First-principles data

Q: What does GGA-PBEsol give for HfPbN2 (#46)?
A: The volume is 17.7 Å³/atom.

Task: estimate the GGA-PBEsol result for SnTaC2 (#186).
Answer: formation energy 0.53 eV/atom